First-principles data

Crystal; Case; Theory; Remark; Result
free-standing (101) slab of polar orthorhombic (Pca21) ZrO2 with 8 cation layers; polar c axis, 1×2 supercell, 1 OH⁻ adsorbed on the positive surface and as many H⁺ on the negative surface per 74 Å² cell; PBEsol on r²SCAN+rVV10 geometries; "not checked against measurements; includes the effect of the field from its faces' net charge; the bare film is only metastable"; formation energy per pair of surface charges from the clean film and H2O (negative when energetically favoured) -3.340 eV
a free-standing (110) film of 6 cation layers cut from tetragonal (P42/nmc) Hf0.5Zr0.5O2; indexed on a 3.6 × 3.6 × 5.2 Å cell, Hf and Zr in alternate planes, with 1 HCl taken up on each face per 26 Å² cell; r²SCAN on r²SCAN+rVV10 geometries; "not checked against measurements; the bare film is only metastable; it may have no barrier to the lower form; only metastable"; integral adsorption energy per HCl, starting from the uncovered film (negative for exothermic uptake) -1.710 eV
isolated slab with 3 metal-atom layers built from bulk P42/nmc HfO2 in the (101) orientation; Miller indices refer to a 3.6 × 3.6 × 5.2 Å cell, 4 O per 45 Å² cell on each surface replaced by 2 F each; one-shot HSE06 on r²SCAN+rVV10 orbitals and geometries; "not checked against measurements; the bare film is only metastable; it may have no barrier to the lower form; only metastable"; "reaction energy relative to the bare film per O replaced by 2 F, consuming HF and releasing H2O (negative if favorable) -1.217 eV; shift in bulk-based ionization potential from the bare-slab value (averaged over both surfaces) 2.86 eV"